Calculated properties

GeAs4STe6 (P-3m1), +1.5% biaxial strain in the (0001) plane, other dimensions held by r2SCAN+rVV10 → strain energy per atom 4.528 meV/atom, mean in-plane stress σ∥ (positive = tensile) 1.774 GPa
Fe3Si2 (R-3m), -1.5% biaxial strain in the (0001) plane by DFT-PBEsol → density of states within about 0.2 eV of the Fermi energy 0.710 states/eV per atom, spin polarization near EF -50.48 %, max. atomic spin moment ms 1.571 μB, mean in-plane stress σ∥ (positive = tensile) -7.968 GPa